We ran hybrid DFT (HSE06) on a neutral tellurium monovacancy in Y₈CTe₃S₃ (R3̄m) (30-atom cell, from the pure elements) (remark: doubtful: it includes the strain energy of another functional's geometry) and found that its defect formation energy is 3.72 eV.
We ran hybrid DFT (HSE06) on a neutral Se vacancy (site 2 of 3) in Ba2Se3S (P1) (36-atom cell, from the pure elements) (remark: doubtful: it includes the strain energy of another functional's geometry) and found that its defect formation energy is 0.81 eV.
We ran DFT (PBEsol) on a neutral barium monovacancy in Ba₂CuWO₆ (I4/mmm) (30-atom cell, from the pure elements) (remark: doubtful) and found that its defect formation energy is 8.11 eV.
We ran hybrid DFT (HSE06) on a neutral iridium monovacancy in K₂IrO₄ (C2/m) (28-atom cell, from the pure elements) (remark: doubtful: it includes the strain energy of another functional's geometry) and found that its defect formation energy is 8.53 eV.
We ran SevenNet-0 (machine-learned potential) on neutral antisite cobalt on the hafnium sublattice in HfCoSn (P6̄2c) (36-atom cell, from the pure elements) and found that its defect formation energy is 2.08 eV.
When a neutral hafnium monovacancy in HfSeH₂ (R3m) (32-atom cell, from the pure elements) is calculated with hybrid DFT (HSE06) (remark: doubtful: it includes the strain energy of another functional's geometry), the defect formation energy is 6.89 eV.
When a neutral indium monovacancy (site 1 of 3) in In₅GaSb₆ (P2) (24-atom cell, from the pure elements) is calculated with DFT (PBEsol), the defect formation energy is 2.24 eV.
When a neutral oxygen monovacancy (site 1 of 2) in CdO (cadmium oxide) (P6₃mc) (32-atom cell, O-rich) is calculated with DFT (r2SCAN), the defect formation energy is 2.69 eV.